Computed values

At the r2SCAN+D3(BJ) level, BiAsF10 (P4/m) (remark: doubtful: it includes the strain energy of another functional's geometry) shows a formation energy per atom of -2.0 eV/atom. According to PBE, the Co2NiSi6(100) surface (I4/mmm) (7.6 Å thick) has an electronic DOS in a window of about ±0.2 eV centered on the Fermi energy of 0.537 states/eV per atom. At the r2SCAN level, the (010) surface of LaPt2GeSi (Pmm2) (15.1 Å film) (remark: doubtful: it includes the strain energy of another functional's geometry) shows a surface energy σ of 1.1 J/m2. According to LDA, a two-dimensional structure of MoSeTe (Pmma) (1 monolayer) has an average electron effective mass of 0.60 mₑ. At the PBEsol level, the Hf2Zr2AuCu(100) surface (C2/m) (11.2 Å thick) shows a mean nearest-neighbour (NN) spacing of 2.803 angstrom, a film thickness t from the outermost nuclear positions of 9.308 angstrom and a shortest nearest-neighbor distance of 2.735 angstrom. According to r2SCAN+D3(BJ), a two-dimensional structure of WMoTe4 (Pmn2_1) (number of layers: 2) has a cleavage energy of 0.4 J/m2. According to PBE, a neutral Mg vacancy defect (Vac_Mg) in cubic rubidium magnesium trifluoride (35-atom host supercell) has a total spin magnetic moment of the cell of 2 μ_B and a maximum atom-resolved spin moment of 0.188 μ_B. According to PBE, Sb substituting for Hf in Mg2HfSiO6 (R3) (1 in 4) has a total spin magnetic moment of the cell of 1 μ_B and a maximum atom-resolved spin moment of 0.144 μ_B. According to LDA, MnMoN2 (P63/mmc) has a formation energy per atom of -0.7 eV/atom. At the optB88-vdW level, the monoclinic tungsten diphosphide(100) surface (3.7 Å thick) shows a WF of 4.9 eV. According to r2SCAN, the pseudobrookite magnesium dititanate(001) surface (10.0 Å thick) has an electron affinity of 3.6 eV. According to PBE, RuCoIrNiSi8 (Pmm2) (remark: doubtful: it includes the strain energy of another functional's geometry) has a formation energy per atom of -0.4 eV/atom.